When Cu2PtSiSe4 (space group I-42m, tetragonal) is calculated with HSE, the density is 6.51 g cm⁻³ and the energy relative to competing phases is 184 meV/atom.

We ran an optimally tuned hybrid (PBE-based) on Ca6Cd2As2S5 (space group R-3m, rhombohedral) and found that its tuned amount of Fock exchange in the short range is 24.4 % and its Wannier function spread (tuning orbital) is 3.93 Å².

We ran r²SCAN on KC2Sb (space group P21/m) and found that its magnetization M is 0.00 μ_B/atom.

We ran r2SCAN+U on TiRe2O6 (space group Pbcn, orthorhombic) and found that its E_form is -2.18 eV atom⁻¹.

We ran r²SCAN on Li7Nb9O18 (space group P-62m) and found that its magnetization M is 0.00 μ_B/atom.

We ran r²SCAN on Ag21Cd3Si7BO32 (space group R3, rhombohedral) and found that its E_form is -1.26 eV atom⁻¹.

When NaLi2Sc4W5Co2 (space group P4/mmm, tetragonal) is calculated with r²SCAN, the elastic shear modulus is 38 GPa and the Young's modulus of elasticity is 94 GPa.

We ran r2SCAN+rVV10 on RbGa3Te4 (space group P2/m) and found that its density is 4.97 g cm⁻³, its energy relative to competing phases is 34 meV/atom and its E_coh per atom is 3.09 eV atom⁻¹.

When CaCdIn(OH)S3 (space group R3m, rhombohedral) is calculated with HSE06+D3, the E_form is -1.36 eV atom⁻¹.

We ran r²SCAN on MoCoIr2 (space group Cmcm, orthorhombic) and found that its largest atomic magnetic moment is 1.60 μB, its saturation magnetisation μ_0M_s is 0.00 T, its magnitude of the spin polarization at the Fermi level is 0.00 % and its energy change from FM to the most stable non-FM ordering is -54 meV per magnetic atom.

When Pd4B (space group P63/mmc, hexagonal) is calculated with r²SCAN, the B0 is 168 GPa.

We ran r2SCAN+rVV10 on the (100) surface of AgAu2In3O6 (space group C2/m) and found that its surface formation energy is 0.98 J/m^2.

When PS (space group P21/c, monoclinic) is calculated with r2SCAN+rVV10, the B0 is 14 GPa.

We ran r²SCAN on Ir5Ge3 (space group Pbam, orthorhombic) and found that its V/N is 14.7 Å³ per atom.

We ran r²SCAN on Y2BeSi (space group Amm2) and found that its density is 4.13 g cm⁻³, its energy relative to competing phases is 43 meV/atom, its E_coh per atom is 4.71 eV atom⁻¹ and its electronic density of states at the Fermi level N(EF) is 0.60 per eV per atom.

When Sc7ZrV7O28(CO4) (space group Fmm2, orthorhombic) is calculated with HSE, the V/N is 11.4 Å³ per atom.

We ran r2SCAN+rVV10 on Rb4Y11ScHf8O36 (space group R-3m, rhombohedral) and found that its density is 6.67 g cm⁻³ and its E_coh per atom is 7.17 eV atom⁻¹.

When Cu2Ge2Te3 (0001) (space group R-3m, rhombohedral) is calculated with r²SCAN, the VBM depth below vacuum is 4.75 eV.

We ran r²SCAN on KReO3 (010) (space group Cmmm, orthorhombic) and found that its surface formation energy is 0.40 J/m^2.

We ran r²SCAN on LiBe2BO4 (210) (space group Pc, monoclinic) and found that its surface formation energy is 1.09 J/m^2.

We ran r²SCAN on Na3SF (space group Im-3, cubic) and found that its V/N is 16.8 Å³ per atom.

When NaNbN2 (space group R-3m, rhombohedral) is calculated with r²SCAN, the B0 is 143 GPa.

When Ca4CdO5 (space group C2/m) is calculated with HSE, the electron Fermi-surface complexity factor calculated with the HSE06 hybrid functional is 1, the HSE06 electron effective mass along the lightest direction is 0.43 m₀, the me* (HSE06, heaviest direction) is 0.47 m₀, the minimum vertical separation between the two lowest conduction bands near the CBM (HSE06) is 2.17 eV, the assured Fermi surface complexity factor for electrons from HSE06 is 1 and the assured electron density-of-states effective mass (HSE06) is 0.43 m₀.

We ran r2SCAN+rVV10 on NaSrBiO3 (space group P21/c, monoclinic) and found that its theoretical band gap Eg is 3.10 eV.